rigid-ion Morse (force field) gives MgZrO3 [R-3] (at 3 GPa) a volume per atom of 11.7 Å³/atom.
PET-OMAD-S (machine-learned potential) predicts that CdAs<sub>2</sub> [I4<sub>1</sub>22, no. 98] has a volume per atom of 24.8 Å³/atom.
DFT-LDA predicts that SnSi3C2Ge2 [R3m] has a volume per atom of 15.6 Å³/atom.
r2SCAN meta-GGA predicts that AlBN<sub>2</sub> [P3m1, no. 156] has a computed bandgap of 4.58 eV.
WC predicts that Ti<sub>2</sub>YLaO<sub>6</sub> [P3m1, no. 156] (fixed LaYSc<sub>2</sub>O<sub>6</sub> cell) has a magnetization M of 0.20 Bohr magnetons per atom.
GGA-PBEsol predicts that TaCo<sub>3</sub>Li<sub>2</sub>O<sub>8</sub> [R-3m, no. 166] (+2% uniaxial deformation along [0001], cell otherwise fixed) has a direction-averaged hole mass m<sub>h</sub> (harmonic mean) of 2.471 m₀, a strain energy E<sub>s</sub> of 2.549 meV atom⁻¹ and a uniaxial normal stress (compression negative) of 4.786 GPa.
DFT-LDA gives AlGa<sub>3</sub>P<sub>3</sub>As [R3m, no. 160] (+3% (0001) biaxial strain) a computed E<sub>g</sub> (direct) of 0.744 eV.
r2SCAN+D3(BJ) predicts that CuAu-I-type Ga<sub>2</sub>AsSb has an elastic-constant Debye temperature T<sub>D</sub> of 303.4 K.
SevenNet-l3i5 (machine-learned potential) gives ZrTiSiGe [Pm] (-0.8% uniaxial strain along [010]) a strain energy E<sub>s</sub> of 0.387 meV atom⁻¹ and a uniaxial normal stress (compression negative) of -0.906 GPa.
r2SCAN meta-GGA gives In<sub>3</sub>PAs<sub>2</sub> [Cmc2<sub>1</sub>, no. 36] an E<sub>form</sub> of -0.38 eV atom⁻¹.
DFT-LDA predicts that Co<sub>2</sub>PF [R-3m, no. 166] has an E<sub>form</sub> of -0.65 eV atom⁻¹.
RPBE gives a 2D slab of InYSe<sub>2</sub>Cl<sub>2</sub> (fixed YInTe<sub>2</sub>Cl<sub>2</sub> cell) (remark: doubtful) an E<sub>vac</sub> − E<sub>CBM</sub> of 4.16 eV.
GGA-PBE predicts that NiFeB [Fmmm, no. 69] (-2% (010) biaxial strain) has a lattice parameter a of 4.128 Å, a cell parameter along the b axis of 7.163 Å, a lattice constant c of 7.089 Å, a mass per unit volume of 7.943 g cm⁻³, a mean nearest-neighbour (NN) spacing of 2.117 Å and a distance from nickel to the closest atom in its first coordination shell of 2.148 Å.
r2SCAN meta-GGA predicts that ScP<sub>2</sub>S<sub>4</sub>I [P4/mmm, no. 123] has an E<sub>form</sub> of -0.50 eV atom⁻¹.
GGA-PBEsol gives rutile ZnF2 [P42/mnm] (+0.8% uniaxial strain along [100]) (remark: doubtful) a direction-averaged hole mass m<sub>h</sub> (harmonic mean) of 3.023 m₀.
GGA-PBE gives SrAl4 [I4/mmm] (+3% uniaxial strain along [001], other dimensions held) a strain energy E<sub>s</sub> of 7.094 meV atom⁻¹ and a uniaxial normal stress (compression negative) of 3.293 GPa.